Simulation summary

tetragonal ordered GaP0.8Sb0.2 (I-4, tetragonal), neutral V_{Ga} (next to 3 P and 1 Sb), 30 atoms per supercell, pure elements as reference
functional: MACE-MPA-0 (machine-learned potential)
defect formation energy: 2.11 eV

InSbSe3, neutral Sb_{In} in a sheet, 35 atoms per supercell, pure elements as reference
functional: r2SCAN+D4
defect formation energy: 0.96 eV

tetragonal Pt2IrMn (P4/mmm, tetragonal), neutral Mn_{Ir}, 32 atoms per supercell, pure elements as reference
functional: r2SCAN+rVV10
remark: doubtful: the run may have ended in a false, metastable or unconverged electronic or spin state
defect formation energy: -0.95 eV

tetragonal Ir4BaGe6 (I-42m, tetragonal), neutral V_{Ge} (site 1 of 2), 33 atoms per supercell, pure elements as reference
functional: r2SCAN+SOC
remark: doubtful: it includes the strain energy of another functional's geometry
defect formation energy: 0.86 eV

InGa6Sb7 (P1), neutral Sb vacancy (site 3 of 7), 28-atom cell, from the pure elements
functional: PBEsol
defect formation energy: 2.72 eV

monoclinic CuLaO3 (P2_1/c, monoclinic), neutral V_{La}, 40 atoms per supercell, pure elements as reference
functional: PBEsol+D3
remark: doubtful: it includes the strain energy of another functional's geometry
defect formation energy: 12.71 eV

orthorhombic In3AgAu12 (Amm2, orthorhombic), neutral Au_{In} (site 2 of 2), 32 atoms per supercell, pure elements as reference
functional: PET-OMat-S (machine-learned potential)
defect formation energy: 0.54 eV

trigonal Mo2TiWS8 (P3m1, trigonal), neutral V_{S} (site 7 of 8), 36 atoms per supercell, pure elements as reference
functional: MACE-MPA-0 (machine-learned potential)
remark: doubtful: it includes the strain energy of another functional's geometry
defect formation energy: 2.36 eV

In5NP4 (Cm), neutral P vacancy (site 3 of 4), 30-atom cell, from the pure elements
functional: PET-OMat-S+D3(BJ) (machine-learned potential)
defect formation energy: 1.76 eV

Ru, neutral Ru_{i}, 36 atoms per supercell, pure elements as reference
functional: EAM (force field)
defect formation energy: 5.91 eV

rhombohedral La8As3P3N (R-3m, rhombohedral), neutral V_{P}, 30 atoms per supercell, pure elements as reference
functional: PBEsol
defect formation energy: 3.32 eV

triclinic Al3In3P5As (P1, triclinic), neutral V_{P} (site 2 of 5), 24 atoms per supercell, pure elements as reference
functional: MS-B86bl
remark: doubtful: it includes the strain energy of another functional's geometry
defect formation energy: 3.01 eV

cubic NbNa3Se4 (I-43m, cubic), neutral V_{Se}, 32 atoms per supercell, pure elements as reference
functional: SevenNet-l3i5+D3(BJ) (machine-learned potential)
defect formation energy: 2.64 eV

rhombohedral ordered In0.25Ga0.75Sb (R3m, rhombohedral), neutral V_{Sb} (site 5 of 8), 48 atoms per supercell, pure elements as reference
functional: PBEsol
remark: doubtful
defect formation energy: 1.71 eV

Sc5Co2Au (Fmmm), neutral Co-on-Au antisite, 32-atom cell, from the pure elements
functional: GAM
remark: doubtful: it includes the strain energy of another functional's geometry
defect formation energy: 1.04 eV

trigonal Pt3TiSe8 (P-3m1, trigonal), neutral Se_{Pt} (site 2 of 2), 36 atoms per supercell, pure elements as reference
functional: optB88-vdW
remark: doubtful: it includes the strain energy of another functional's geometry
defect formation energy: 1.51 eV